{"compound": "WBr5* + Si* → WBr4* + SiBr* on Si-terminated tetragonal WSi2(112)", "method": "r2SCAN+rVV10//rev-vdW-DF2", "remark": "the same calculation in rev-vdW-DF2 missed its lab check; further bonds break past the saddle", "reaction barrier referenced to the separately adsorbed reactants [eV]": 0.84}
{"compound": "the reaction MoF5* + AlH2* → MoF4* + AlH2F* on Mo(110)", "method": "optB88-vdW//rev-vdW-DF2", "remark": "the same calculation in rev-vdW-DF2 missed its lab check", "reaction barrier referenced to the separately adsorbed reactants [eV]": 0.25}
{"compound": "the reaction Rh(acac)* + O* → Rh* + CH3C(O)2CHC(CH3)O* on Rh(111)", "system": "acac: acetylacetonate", "method": "RPBE//rev-vdW-DF2", "remark": "the saddle is only one stage's, and another may be higher; DFT didn't follow the whole path", "reaction barrier referenced to the separately adsorbed reactants [eV]": 1.54}
{"compound": "reaction Ir(hfac)* + H* → Ir* + Hhfac* on Ir(211)", "system": "Hhfac: hexafluoroacetylacetone (enol), hfac: hexafluoroacetylacetonate", "method": "optB88-vdW//rev-vdW-DF2", "remark": "the same calculation in rev-vdW-DF2 missed its lab check; the saddle is only one stage's, and another may be higher; DFT didn't follow the whole path", "reaction barrier referenced to the separately adsorbed reactants [eV]": 1.55}
{"compound": "surface step Co(CH2CHCH2)* + H* → Co* + CH3CHCH2* on CoAl(110) terminated by both Al and Co", "method": "rev-vdW-DF2", "remark": "this method missed its lab check; the program warned about an electronic state", "reaction barrier referenced to the separately adsorbed reactants [eV]": 1.40}
{"compound": "the reaction Al(CH3)2Cl* + ScCl3* → Al(CH3)2Cl2* + ScCl2* on Al/Sc-terminated Al3Sc(111)", "method": "rev-vdW-DF2", "remark": "this method missed its lab check; only an estimate, as no saddle converged", "reaction barrier referenced to the separately adsorbed reactants [eV]": 1.11}
{"compound": "reaction RhF6* + H* → RhF5* + HF* on the Al/Rh-terminated RhAl(110) surface", "method": "rev-vdW-DF2", "remark": "this method missed its lab check; the surface itself rearranges; only an estimate, as no saddle converged; the top lies below the separated reactants or products", "reaction barrier referenced to the separately adsorbed reactants [eV]": -0.87}
{"compound": "elementary step CCHCHCHCHCC* + O* → CCHCHCCHCC* + OH* on Ru(10-15)", "method": "r2SCAN+rVV10//rev-vdW-DF2", "remark": "the same calculation in rev-vdW-DF2 missed its lab check; the barrier may be far too high, as the path may not begin at the reactant's lowest pose", "reaction barrier referenced to the separately adsorbed reactants [eV]": 1.72}